DFT results

- NaCu2 (space group Fd-3m): PBEsol lowest q = 0 optical phonon frequency ν_opt (minus sign if imaginary) 128.0 cm⁻¹, electron-phonon coupling constant λ 0.160, mean free path of electrons at 300 K 25.14 nm
- CaF2 (space group Fm-3m): PBEsol lowest q = 0 optical phonon frequency ν_opt (minus sign if imaginary) 248.9 cm⁻¹, one-third of the trace of the high-frequency dielectric tensor 2.324, directionally averaged long-wavelength refractive index 1.524, n_e − n_o 0.000 [measured: electronic permittivity = 2.04, refractive index = 1.4 (approximate); CaF2 (Fm-3m): size of the birefringence = 0.0025 (evaporated film, from columnar microstructure, optic axis normal to film)]
- Rb4ClBr3 (space group Pm-3m), uniaxially strained by +1.2% along [110]: PET-MAD-S 1.6+D3(BJ) (machine-learned potential) lowest q = 0 optical phonon frequency ν_opt (minus sign if imaginary) 32.77 cm⁻¹
- InGa3Sb4 (space group P3m1): PET-MAD-S 1.6 (machine-learned potential) lowest q = 0 optical phonon frequency ν_opt (minus sign if imaginary) 33.80 cm⁻¹, average κ_L at 300 K 13.87 W/m-K, lattice contribution to the thermal conductivity normal to the c axis at 300 K 15.48 W/m-K, c-axis phonon thermal conductivity κ_ph at T = 300 K 10.64 W/m-K, average κ_L at 300 K (isotopically pure) 14.04 W/m-K
- Zr2SnPtS8 (space group P3m1), fixed Ti2SnPtS8 cell: r2SCAN+rVV10 lowest q = 0 optical phonon frequency ν_opt (minus sign if imaginary) 23.27 cm⁻¹
- Sc4Sb3Se (space group Cmmm): PBEsol lowest q = 0 optical phonon frequency ν_opt (minus sign if imaginary) 71.65 cm⁻¹
- TlSnGaF6 (space group P3): rVV10 lowest q = 0 optical phonon frequency ν_opt (minus sign if imaginary) 54.30 cm⁻¹
- LaPdPb (space group P63mc): rev-vdW-DF2 lowest q = 0 optical phonon frequency ν_opt (minus sign if imaginary) -26.91 cm⁻¹
- LiBaSeH (space group P4/nmm): PBEsol lowest q = 0 optical phonon frequency ν_opt (minus sign if imaginary) -167.7 cm⁻¹, one-third of the trace of the high-frequency dielectric tensor 5.342, directionally averaged long-wavelength refractive index 2.311, n_e − n_o -0.061
- BeZn2CdTe4 (space group P-42m): PBEsol lowest q = 0 optical phonon frequency ν_opt (minus sign if imaginary) 45.41 cm⁻¹
- CsMg4P3 (space group P4/mmm), fixed CsMg4As3 cell: r2SCAN lowest q = 0 optical phonon frequency ν_opt (minus sign if imaginary) 26.89 cm⁻¹, one-third of the trace of the high-frequency dielectric tensor 5.692, directionally averaged long-wavelength refractive index 2.386
- LiNbO3-type ZnTiO3 (space group R3c), uniaxially strained by +1.6% along [1-100]: r2SCAN lowest q = 0 optical phonon frequency ν_opt (minus sign if imaginary) 124.2 cm⁻¹, one-third of the trace of the high-frequency dielectric tensor 5.520, directionally averaged long-wavelength refractive index 2.349
- MgLu2Zn (space group P4/mmm): MACE-MPA-0 (machine-learned potential) lowest q = 0 optical phonon frequency ν_opt (minus sign if imaginary) 58.62 cm⁻¹
- Ba4Zn3AgGe4 (space group I-42m): PET-OMat-S (machine-learned potential) lowest q = 0 optical phonon frequency ν_opt (minus sign if imaginary) 41.58 cm⁻¹
- Ru4CuAl5 (space group P-6m2): PBEsol lowest q = 0 optical phonon frequency ν_opt (minus sign if imaginary) 58.63 cm⁻¹, phonon-limited basal-plane resistivity at 300 K 20.64 μΩ·cm, e-ph resistivity at 300 K (I ∥ c) 5.654 μΩ·cm, electron-phonon coupling constant λ 0.306, mean free path of electrons at 300 K 9.896 nm
- ScAgZnAl (space group F-43m): r2SCAN lowest q = 0 optical phonon frequency ν_opt (minus sign if imaginary) 120.7 cm⁻¹, electron-phonon coupling constant λ 0.306, mean free path of electrons at 300 K 10.79 nm